With ωB97M-V//ωB97X-D3(BJ), we obtain for the gas-phase dissociative electron attachment e⁻ + GeMeBr → GeBr⁻ + CH3 (remark: not checked against measurements) a thermochemical threshold Eth(0 K) of 1.36 eV.
Calculations on dissociative electron attachment to gas-phase MoFCl3 yielding MoCl3⁻ + F with PBE0-D3(BJ)//ωB97X-D3(BJ) (remark: not checked against measurements) yield a thermochemical threshold Eth(0 K) of 2.16 eV.
With CCSD(T)//ωB97X-D3(BJ), we obtain for gas-phase negative ion formation via e⁻ + TeO2F2 → TeOF2 + O⁻ (remark: not checked against measurements) a thermochemical threshold Eth(0 K) of 0.61 eV.
With ωB97M-V//ωB97X-D3(BJ), we obtain for the gas-phase EI fragmentation SiH3 + e⁻ → [SiH2]⁺ + H + 2e⁻ (remark: not checked against measurements) a thermochemical threshold Eth(0 K) of 11.86 eV.
With PBE0-D3(BJ)//ωB97X-D3(BJ), we obtain for the gas-phase dissociative ionization e⁻ + CoMe(CO) → Co(CO)⁺ + CH3 + 2 e⁻ (remark: not checked against measurements) a thermochemical threshold Eth(0 K) of 9.59 eV.
Calculations on the gas-phase dissociative electron attachment e⁻ + GeF2(OH) → GeF2 + OH⁻ with r2SCAN-D4//ωB97X-D3(BJ) (remark: not checked against measurements) yield a thermochemical threshold Eth(0 K) of 0.44 eV.
Calculations on the ionizing collision of an electron with a free MoO molecule yielding Mo + O⁺ + 2e with CCSD(T)//ωB97X-D3(BJ) (remark: not checked against measurements; some of this molecule's thresholds have a large triples correction) yield a thermochemical threshold Eth(0 K) of 18.84 eV.
Calculations on the gas-phase dissociative electron attachment e⁻ + ClO3F → ClO3⁻ + F with PBE0-D3(BJ)//ωB97X-D3(BJ) (remark: not checked against measurements) yield a thermochemical threshold Eth(0 K) of -1.24 eV.